{"formula": "PbBaN2C2S2Cl2", "sg": "Pm", "case": "ε_[010] = -1.6%, uniaxial", "xc": "WC", "calculated minimum direct band gap [eV]": 2.834}
{"formula": "TlAlSe2", "sg": "I4/mcm", "case": "+2.25% biaxial strain in the (100) plane, other dimensions held", "xc": "GW (G0W0 from PBE)", "calculated minimum direct band gap [eV]": 1.274}
{"formula": "neighborite (MgNaF3)", "xc": "r²SCAN", "calculated minimum direct band gap [eV]": 7.973}
{"formula": "ZnLaPO", "sg": "P4/nmm", "case": "(100) biaxial strain, ε = +1%", "xc": "HSE06@PBE", "calculated minimum direct band gap [eV]": 1.453, "lab value": "unstrained ZnLaPO (P4/nmm): band gap 1.5 eV (approximate)"}
{"formula": "TiBr2", "case": "ultrathin sheet, uniaxially strained by -1.2% along a shortest lattice vector", "xc": "PBEsol+SOC", "calculated minimum direct band gap [eV]": 0.432}
{"formula": "GeSnO2", "sg": "P4/nmm", "case": "at p = 2 GPa", "xc": "GLLB-SC", "calculated minimum direct band gap [eV]": 1.408}
{"formula": "BiAgO2", "sg": "R-3m", "xc": "vdW-DF-cx", "calculated minimum direct band gap [eV]": 2.026}
{"formula": "Al4TeSe2S", "sg": "P3m1", "xc": "PBE+D3(BJ)", "calculated minimum direct band gap [eV]": 1.293}
{"formula": "Ge3N4", "sg": "P31c", "case": "-2.4% biaxial strain in the (0001) plane", "xc": "GGA-PBEsol", "calculated minimum direct band gap [eV]": 2.683}
{"formula": "CdBi2S4", "sg": "I-42d", "case": "at p = 2 GPa", "xc": "GGA-PBE", "calculated minimum direct band gap [eV]": 1.457}
{"formula": "InGe2SbTe5", "sg": "P3m1", "xc": "HSE", "calculated minimum direct band gap [eV]": 0.716}
{"formula": "HgZnI4", "sg": "P-4m2", "case": "ε_[100] = -2.4%, uniaxial", "xc": "HSE06@PBE", "calculated minimum direct band gap [eV]": 2.456}
{"formula": "Ba2HgGa2O6", "sg": "R-3m", "xc": "HSE06@PBE", "calculated minimum direct band gap [eV]": 2.145}
{"formula": "CsMgF3", "sg": "Pm-3m", "xc": "HSE", "calculated minimum direct band gap [eV]": 9.000}
{"formula": "cristobalite-type BPO4", "sg": "I-4", "xc": "vdW-DF-cx", "calculated minimum direct band gap [eV]": 7.831}
{"formula": "GeCO4", "sg": "Cc", "xc": "optB86b-vdW", "calculated minimum direct band gap [eV]": 3.600}
{"formula": "rhombohedral TiBaO3", "case": "ε_[0001] = +2%, uniaxial", "xc": "GW (G0W0 from PBEsol)", "calculated minimum direct band gap [eV]": 4.910, "lab value": "unstrained TiBaO3 (tetragonal, P4mm): smallest direct gap 3.13 eV (single crystal, 298 K, from k^2 extrapolation, optical absorption edge)"}
{"formula": "Pb2ZrTiO6", "sg": "Pmm2", "case": "+4.5% biaxial strain in the (001) plane, other dimensions held", "xc": "HSE", "remark": "doubtful: the cells may differ in a second way, such as a distortion that only some of them made, so their differences needn't come from the stated change", "calculated minimum direct band gap [eV]": 3.999}
{"formula": "Sb2SSeTe", "sg": "R3m", "xc": "LDA", "calculated minimum direct band gap [eV]": 0.564}
{"formula": "GeYSbTe4", "case": "ultrathin sheet", "xc": "LDA", "remark": "doubtful: the gap is so narrow that the bands may be crossed or inverted", "calculated minimum direct band gap [eV]": 0.146}
{"formula": "Cd3SeTe2", "sg": "I-4m2", "xc": "GGA-PBE", "calculated minimum direct band gap [eV]": 0.428}
{"formula": "Ge3CO8", "sg": "C2", "xc": "HSE06@PBE", "calculated minimum direct band gap [eV]": 5.413}
{"formula": "Li2SiO3", "sg": "Cmc2_1", "xc": "HSE06@PBE", "calculated minimum direct band gap [eV]": 7.668}
{"formula": "AlGa2As3", "sg": "P-4m2", "case": "ε_biax = +4.5% in the (110) plane, all other strains zero", "xc": "TPSS", "calculated minimum direct band gap [eV]": 0.251}